r2SCAN+rVV10 run on a 2-atom Ru cluster on monolayer 1T-PtSe2, unreacted with the surface (remark: this method missed its lab check; rests on an intact structure that is metastable against reacting with the surface; its magnetic state differs between methods) finished: energy of the heaped or upright form less the flat-lying form = 0.53 eV
r2SCAN+rVV10 run on 6-atom palladium cluster on the (110) surface of tantalum, adsorption only, no surface reaction (remark: this method missed its lab check) finished: energy of the heaped or upright form less the flat-lying form = 2.29 eV
GGA-PBEsol run on a 5-atom Ru cluster on monolayer 1T-HfS2, unreacted with the surface (remark: the same calculation in r2SCAN+rVV10 missed its lab check; a larger cell may hold a lower, longer shape; rests on an intact structure that is metastable against reacting with the surface) finished: energy of the heaped or upright form less the flat-lying form = 2.06 eV
rev-vdW-DF2 run on a 4-atom Ag cluster on bare wurtzite ZnO(10-10), unreacted with the surface (remark: the same calculation in r2SCAN+rVV10 missed its lab check) finished: energy of the heaped or upright form less the flat-lying form = 0.42 eV